Calculated properties

wurtzite-structure ZnO with 8.33% of its cation sites occupied by Ca, (0001) layer biaxially strained by -1%, one Zn₄₄Ca₄O₄₈ quasirandom cell, no configurational averaging by r²SCAN+rVV10 -> volume per cation site 23.93 Å³, c/a ratio 1.627, mean internal parameter u 0.3774, mean in-plane stress (positive if tensile) -1.9 GPa
Ga-doped monoclinic ZrO₂ (P21/c) with Ga on 6.25% of cation sites and charge-compensating vacancies on 1.56% of O sites, on a (001) polar-phase template at -3% epitaxial strain, in its own energetically favored orientation, one Zr₃₀Ga₂O₆₃ quasirandom configuration by r²SCAN+rVV10 -> volume per cation site 33.58 Å³, mean in-plane stress (positive if tensile) -12.4 GPa
Ti-substituted Pca2₁ HfO₂, 12.5% of cation sites, fully relaxed, one Hf₂₈Ti₄O₆₄ SQS, uniform shift-across (SA) switching path through Pbcm, O passing through the cation planes by r²SCAN+rVV10 -> volume per cation site (at the transition state) 31.82 Å³, calculated band gap (at the transition state) 3.45 eV
o-ZrO₂ (Pca2₁, polar), on a (111) polar-phase template at -2% epitaxial strain, each phase in its own minimum-energy orientation by r²SCAN+rVV10 -> volume per cation site 33.11 Å³, mean in-plane stress (positive if tensile) -8.4 GPa